TaNF3* + HF* formation from Ta(HF)NF3* on the (10-11) plane of ε-TaN with a terminating N layer by harmonic transition-state theory on optB88-vdW//rev-vdW-DF2 (remark: the same calculation in rev-vdW-DF2 missed its lab check on barriers; freeing the products takes more than this barrier; only an estimate, as no saddle converged; a reactant or product has no intact minimum; further bonds break past the saddle) => 200 °C forward rate constant, log10(k/s⁻¹) 12.6, 300 °C forward rate constant, log10(k/s⁻¹) 12.5, 400 °C forward rate constant, log10(k/s⁻¹) 12.5
dissociation of adsorbed W(CO)2 into adsorbed W(CO) and CO on the Si-terminated (112) surface of tetragonal WSi2 by harmonic transition-state theory on optB88-vdW//rev-vdW-DF2 (remark: the same calculation in rev-vdW-DF2 missed its lab check on barriers) => 200 °C forward rate constant, log10(k/s⁻¹) -2.5, 300 °C forward rate constant, log10(k/s⁻¹) 0.0, 400 °C forward rate constant, log10(k/s⁻¹) 1.8, log₁₀(k_−1/s⁻¹), reverse step, per site with θ = 1 for each reacting adsorbate, T = 300 °C 11.9
surface step CH2CHCH2O* + O* → CH2CHCHO* + OH* on the (111) face of rhodium by harmonic transition-state theory on r²SCAN+rVV10//rev-vdW-DF2 (remark: the same calculation in rev-vdW-DF2 missed its lab check on barriers; the slab's lower magnetic state isn't used) => log10 of the forward rate constant in s⁻¹ at 200 °C, per site at unit coverages 1.8, log10 of the forward rate constant in s⁻¹ at 300 °C, per site at unit coverages 3.8, log10 of the forward rate constant in s⁻¹ at 400 °C, per site at unit coverages 5.2, log₁₀(k_−1/s⁻¹), reverse step, per site with θ = 1 for each reacting adsorbate, T = 300 °C -0.9
transfer of (CH3)3CNH2 from adsorbed Mo((CH3)3CNH2)(NH2) to the Mo/N-terminated β-Mo2N(001) surface to leave adsorbed Mo(NH2) by harmonic transition-state theory on rev-vdW-DF2 (remark: this method missed its lab check on barriers; an earlier saddle may be higher) => 200 °C forward rate constant, log10(k/s⁻¹) 4.1, 300 °C forward rate constant, log10(k/s⁻¹) 5.6, 400 °C forward rate constant, log10(k/s⁻¹) 6.8, log₁₀(k_−1/s⁻¹), reverse step, per site with θ = 1 for each reacting adsorbate, T = 300 °C 6.0
surface step IrCl(CO)3* + H* → Ir(CO)3* + HCl* on the (111) face of iridium by harmonic transition-state theory on r²SCAN+rVV10//rev-vdW-DF2 (remark: the same calculation in rev-vdW-DF2 missed its lab check on barriers) => log10 of the forward rate constant in s⁻¹ at 200 °C, per site at unit coverages 0.2, log10 of the forward rate constant in s⁻¹ at 300 °C, per site at unit coverages 2.6, log10 of the forward rate constant in s⁻¹ at 400 °C, per site at unit coverages 4.2, log₁₀(k_−1/s⁻¹), reverse step, per site with θ = 1 for each reacting adsorbate, T = 300 °C 11.2
conversion of surface-bound Al(CH3)2 and MoBr4 into surface-bound Al(CH3)2Br and MoBr3 on Mo(110) by harmonic transition-state theory on rev-vdW-DF2 (remark: this method missed its lab check on barriers; only an estimate, as no saddle converged; a reactant or product has no intact minimum) => log10 of the forward rate constant in s⁻¹ at 200 °C, per site at unit coverages 3.6, log10 of the forward rate constant in s⁻¹ at 300 °C, per site at unit coverages 5.0, log10 of the forward rate constant in s⁻¹ at 400 °C, per site at unit coverages 6.0
the reaction CH2CN* → CH2* + CN* on Si-terminated NiSi2(111) by harmonic transition-state theory on r²SCAN+rVV10//rev-vdW-DF2 (remark: the same calculation in rev-vdW-DF2 missed its lab check on barriers) => 200 °C forward rate constant, log10(k/s⁻¹) -5.5, 300 °C forward rate constant, log10(k/s⁻¹) -2.3, 400 °C forward rate constant, log10(k/s⁻¹) -0.1, log₁₀(k_−1/s⁻¹), reverse step, per site with θ = 1 for each reacting adsorbate, T = 300 °C 2.2
surface step CHC* + O* → C2* + OH* on the (0001) face of ruthenium by harmonic transition-state theory on RPBE//rev-vdW-DF2 => log10 of the forward rate constant in s⁻¹ at 200 °C, per site at unit coverages -7.5, log10 of the forward rate constant in s⁻¹ at 300 °C, per site at unit coverages -3.8, log10 of the forward rate constant in s⁻¹ at 400 °C, per site at unit coverages -1.2, log₁₀(k_−1/s⁻¹), reverse step, per site with θ = 1 for each reacting adsorbate, T = 300 °C 6.3